Simulation summary

| formula | space group | case | method | remark | result |
|---|---|---|---|---|---|
| InAlAsP | Pm | - | HSE06 | - | computed Eg 1.70 eV |
| tetragonal NiAl7 | I4/mmm | (001) plane strained biaxially by +3.6% | r2SCAN | doubtful | E(ε) − E(0) 27.68 meV/atom |
| monoclinic ordered ReSe0.5Te1.5 | P2_1/m | - | LDA | - | density of states N(E) averaged over approximately EF ± 0.4 eV 0.535 states/eV per atom |
| Sr2HfNbO6 | P4/mmm | - | PBEsol | - | crystallographic density Dx 6.706 g/cc; average nearest-neighbour interatomic distance 2.186 Å; lattice parameter a 4.066 Å; c-axis length 8.129 Å; ⟨d⟩ from the Hf site to its 6 NNs 2.045 Å |
| orthorhombic Sc6InN7 | Immm | [100], [001] shear strain component = +2.25% | LDA | - | E(ε) − E(0) 2.557 meV/atom; shear stress σs 3.265 GPa |
| tetragonal CSi7 | I-42m | - | GFN1-xTB (tight binding) | - | bulk elastic modulus 108 GPa |
| monoclinic ordered Ga0.75Al0.25As0.75Sb0.25 | Pm | - | PET-OMat-S (machine-learned potential) | - | Debye temperature derived from elastic moduli 305.3 K |
| trigonal Ge2Si | P3m1 | - | r2SCAN | - | lowest Γ-point phonon frequency excluding acoustic modes (imaginary reported as negative) 68.03 cm⁻¹ |
| nickel dioxide | - | 2D sheet, in-plane εxx = εyy = +1.5% | PBEsol | - | E(ε) − E(0) 5.587 meV/atom; average in-plane stress (tensile positive) 2.739 N/m |
| trigonal K4SbVO6 | P3 | - | PBE | - | lowest Γ-point phonon frequency excluding acoustic modes (imaginary reported as negative) -113.7 cm⁻¹ |
| trigonal Ta4MoS8 | P-3m1 | - | PBE | doubtful: it includes the strain energy of another functional's geometry | formation enthalpy -0.98 eV per atom |
| cubic CuNi2O4 | Fd-3m | - | revTPSS | doubtful | density of states N(E) averaged over approximately EF ± 0.4 eV 0.482 states/eV per atom; near-EF spin polarization 83.00 % |